We ran PBEsol at r2SCAN's lattice on the (Hᵢ + Al_{Zn}) complex in zinc-blende ZnS (F-43m) (charge state 0, C_3v symmetry) and found that its bond length Al-H (at the defect, 64-site cell, one k-point) is 1.663 Å.